Computed values

SnGe5 in Cmc21, (100) surface, 12.3 Å film, hydrogen-capped
functional: DFT (r2SCAN)
z_max − z_min of the non-H nuclei in the slab: 10.37 Å
shortest distance between non-H atoms: 2.428 Å

Ge₂Si in P2₁, (100)-oriented surface, 11.7 Å film, hydrogen-capped
functional: hybrid DFT (HSE06)
z_max − z_min of the non-H nuclei in the slab: 10.77 Å
shortest distance between non-H atoms: 2.345 Å

ordered Si₀.₅Sn₀.₅ in P4₃22, (001)-oriented surface, 7.4 Å film, hydrogen-capped
functional: hybrid DFT (HSE06)
z_max − z_min of the non-H nuclei in the slab: 6.094 Å
shortest distance between non-H atoms: 2.345 Å

ordered Sn₀.₂₅Ge₀.₇₅ in P2/m, (100)-oriented surface, 20.5 Å film, hydrogen-capped
functional: DFT (r2SCAN)
z_max − z_min of the non-H nuclei in the slab: 18.04 Å
shortest distance between non-H atoms: 2.447 Å

GeSi4 in I41/amd, (001) surface, 13.7 Å film, hydrogen-capped
functional: hybrid DFT (HSE06)
z_max − z_min of the non-H nuclei in the slab: 12.29 Å
shortest distance between non-H atoms: 2.345 Å

ordered Si₀.₅Ge₀.₂₅Sn₀.₂₅ in Fmm2, (100)-oriented surface, 12.1 Å film, hydrogen-capped
functional: DFT (r2SCAN)
z_max − z_min of the non-H nuclei in the slab: 10.32 Å
shortest distance between non-H atoms: 2.344 Å

Ge4Si in C2/m, (100) surface, 5.7 Å film, hydrogen-capped
functional: DFT (r2SCAN)
z_max − z_min of the non-H nuclei in the slab: 4.572 Å
shortest distance between non-H atoms: 2.345 Å

ordered Si₀.₅Ge₀.₅ in P2₁/m, (010)-oriented surface, 7.8 Å film, hydrogen-capped
functional: hybrid DFT (HSE06)
z_max − z_min of the non-H nuclei in the slab: 5.977 Å
shortest distance between non-H atoms: 2.347 Å

SnGe₂ in C2/m, (100)-oriented surface, 12.6 Å film, hydrogen-capped
functional: DFT (r2SCAN)
z_max − z_min of the non-H nuclei in the slab: 10.37 Å
shortest distance between non-H atoms: 2.441 Å

GeSi2 in Pmna, (001) surface, 5.5 Å film, hydrogen-capped
functional: hybrid DFT (HSE06)
z_max − z_min of the non-H nuclei in the slab: 4.131 Å
shortest distance between non-H atoms: 2.341 Å

Si in C2/m, (110)-oriented surface, 10.8 Å film, hydrogen-capped
functional: hybrid DFT (HSE06)
z_max − z_min of the non-H nuclei in the slab: 10.35 Å
shortest distance between non-H atoms: 2.331 Å

ordered Ge₀.₂₅Si₀.₇₅ in Pmmn, (001)-oriented surface, 10.9 Å film, hydrogen-capped
functional: hybrid DFT (HSE06)
z_max − z_min of the non-H nuclei in the slab: 9.559 Å
shortest distance between non-H atoms: 2.344 Å

ordered Sn₀.₂₅Si₀.₇₅ in Pmmn, (100)-oriented surface, 6.0 Å film, hydrogen-capped
functional: hybrid DFT (HSE06)
z_max − z_min of the non-H nuclei in the slab: 4.094 Å
shortest distance between non-H atoms: 2.341 Å

ordered Ge₀.₄Si₀.₆ in C2/c, (110)-oriented surface, 9.4 Å film, hydrogen-capped
functional: hybrid DFT (HSE06)
z_max − z_min of the non-H nuclei in the slab: 8.693 Å
shortest distance between non-H atoms: 2.337 Å

ordered Sn₀.₂Ge₀.₄Si₀.₄ in C2/m, (110)-oriented surface, 8.0 Å film, hydrogen-capped
functional: hybrid DFT (HSE06)
z_max − z_min of the non-H nuclei in the slab: 8.012 Å
shortest distance between non-H atoms: 2.353 Å

SnSi₂Ge₃ in C2/m, (100)-oriented surface, 17.2 Å film, hydrogen-capped
functional: DFT (r2SCAN)
z_max − z_min of the non-H nuclei in the slab: 15.69 Å
shortest distance between non-H atoms: 2.344 Å

GeSi₅ in P2₁/m, (010)-oriented surface, 5.8 Å film, hydrogen-capped
functional: hybrid DFT (HSE06)
z_max − z_min of the non-H nuclei in the slab: 3.885 Å
shortest distance between non-H atoms: 2.340 Å

Si3Ge2Sn in I-4m2, (100) surface, 6.0 Å film, hydrogen-capped
functional: hybrid DFT (HSE06)
z_max − z_min of the non-H nuclei in the slab: 4.122 Å
shortest distance between non-H atoms: 2.350 Å